Computed values

Compound, Symmetry, Case, Theory, Remark, Hole mobility perpendicular to the strained plane at 300 K [cm2/V·s], experiment
ScInN2, P3m1, -2% biaxial strain in the (0001) plane, PBEsol on HSE06 bands with spin–orbit coupling, doubtful, 0.549, -
CuAu-ordered Ga0.5Al0.5N, -, -, PBEsol on HSE06 bands with spin–orbit coupling, -, 55.12, "Ga0.5Al0.5N (alloy, wurtzite, P63mc): hole mobility = 2.7 cm²/(V s) (film, 2.2e+17 carriers per cm³, p-type, Mg-doped, on AlN/sapphire template)"